{"formula": "hydroxylated α-Al₂O₃(0001) termination with 15.3 μ-OH/nm²", "case": "N atom (in C9H17N2Zr; bonded to 2 C and Zr; one of 2 alike) of the adsorbed product of the step O-H* + ZrCp(NMe2)3 → O-Zr(C5H5)(NMe2)2* + HNMe2, adsorbed at a surface density of 0.73 × 10¹⁴ per cm²", "xc": "PBEsol ΔSCF on r2SCAN+rVV10 geometries", "remark": "its lab check passed, but had no case like this; the product may have lower forms", "N 1s BE (vs. E_vac of the adsorbate-free surface, one-point calibration to experiment) [eV]": 401.40}
{"formula": "Zr₂Ni₃Si₄", "sg": "Cmce, no. 64", "case": "r²SCAN meta-GGA geometry, axes labelled b, c, a from longest to shortest", "xc": "hybrid DFT (HSE06)", "ballistic-limit conductance per cross-sectional area, current crossing the (111) plane [×10¹⁵ S/m²]": 0.414}
{"formula": "O₃/Rh(211) adsorption system", "xc": "detailed balance with unit sticking on RPBE//rev-vdW-DF2", "remark": "the same calculation in rev-vdW-DF2 missed its lab check on binding energies; some starts fell apart, so it may be short-lived", "log₁₀ of the desorption rate coefficient in s⁻¹ at 200 °C": -9.0, "log₁₀ of the desorption rate coefficient in s⁻¹ at 300 °C": -4.7, "log₁₀ of the desorption rate coefficient in s⁻¹ at 400 °C": -1.8}
{"formula": "the reactant complex of the gas-phase ligand exchange Rh(CH2CHCH2)3 + Al(C2H5)3 → Rh(CH2CHCH2)2(C2H5) + Al(CH2CHCH2)(C2H5)2", "case": "singlet", "xc": "ωB97X-D3(BJ)", "Al–C distance (bond formed in the reaction) [Å]": 2.82, "Mayer bond order of the Al–C bond formed in the reaction": 0.12}
{"formula": "cyclo[C(CCH)CHCHCHCH]* → cyclo[C(CCH)CCHCHCH]* + H* on Al/Co-terminated CoAl(110)", "xc": "harmonic transition-state theory on rev-vdW-DF2", "remark": "this method missed its lab check on barriers", "log10 k_fwd (s⁻¹) at 200 °C": 7.5, "log10 k_fwd (s⁻¹) at 300 °C": 8.6, "log10 k_fwd (s⁻¹) at 400 °C": 9.4, "log10 of the backward rate constant in site⁻¹ s⁻¹ at 300 °C and unit coverages": 7.5}
{"formula": "gaseous ZrCpMe", "case": "name: (cyclopentadienyl)(methyl)zirconium", "xc": "r2SCAN-D4//ωB97X-D3(BJ)", "remark": "the singlet is spin-contaminated, so the true gap is probably about twice this", "ΔE_elec(singlet − triplet) [eV]": 0.15}
{"formula": "O-doped Σ5 (310)[001] symmetric tilt grain boundary in fcc Ir", "case": "areal solute density 1.07 atoms/nm²", "xc": "RPBE", "remark": "the same calculation in r2SCAN missed its lab check", "ΔE_seg of the lowest-energy segregation site vs. the most stable bulk Ir site (negative = favourable) [eV]": -1.26}
{"formula": "polar orthorhombic (Pca21) HfO₂ with Sc on 6.25% of the cation sites and compensating vacancies on 1.56% of the O sites", "case": "(001) epitaxial film, biaxial strain of -3%, alloy modelled by one Hf₃₀Sc₂O₆₃ SQS, spatially uniform switching where the spacer layers turn polar and the polar layers turn into spacers", "xc": "HSE06 on r2SCAN+rVV10 geometries", "theoretical VBM–CBM gap (at the transition state) [eV]": 5.61}
{"formula": "diamond cubic silicon", "case": "Cᵢ-As_Si, N↑ − N↓ equivalent to 0 μB at q = +1 and 1 μB at q = 0, higher-lying local minimum at q = 0", "xc": "hybrid DFT (HSE06)", "remark": "such values missed their lab check", "Franck–Condon relaxation energy in charge state +1 after a vertical transition from charge state 0 [eV]": 0.15, "electron–phonon coupling strength (Huang–Rhys factor) in charge state +1, from the geometry of charge state 0": 6.2, "effective harmonic phonon energy of the q = +1 potential energy curve in the +1/0 configuration coordinate diagram [meV]": 23, "Franck–Condon relaxation energy in charge state 0 after a vertical transition from charge state +1 [eV]": 0.06, "electron–phonon coupling strength (Huang–Rhys factor) in charge state 0, from the geometry of charge state +1": 3.1, "effective harmonic phonon energy of the q = 0 potential energy curve in the +1/0 configuration coordinate diagram [meV]": 19}
{"formula": "otherwise H-passivated Ge(110) surface", "case": "reaction GeH3C4H9(g) → GeH2C4H9* + H* (dissociative adsorption) at two bonded surface atoms (bare Ge and bare Ge), periodic surface cell, 1.36 nm²", "xc": "transition-state theory on rev-vdW-DF2//r2SCAN+rVV10", "remark": "r2SCAN+rVV10 missed its lab check on barriers", "log10 k_ads→TS (k in s⁻¹) at 300 °C": 6.0, "log10 k_ads→TS (k in s⁻¹) at 400 °C": 7.0, "log10 k_ads→TS (k in s⁻¹) at 500 °C": 7.7}
{"formula": "gas-phase dissociative ionization e⁻ + MoCl4(NEt2) → MoCl4⁺ + NEt2 + 2 e⁻", "xc": "PBE0-D3(BJ)//ωB97X-D3(BJ)", "remark": "not checked against measurements", "0 K thermochemical threshold energy [eV]": 10.60}
{"formula": "bare (0001) face of cobalt", "case": "reaction Ru(EtCp)(NC4H4) → Ru(EtCp)* + NC4H4* (Ru(EtCp)(NC4H4) = (ethylcyclopentadienyl)(pyrrolyl)ruthenium), simulation cell cross-section 0.84 nm²", "xc": "rev-vdW-DF2//r2SCAN+rVV10", "remark": "not checked against measurements", "reaction energy from the separated reactants to the adsorbed products [eV]": -1.86}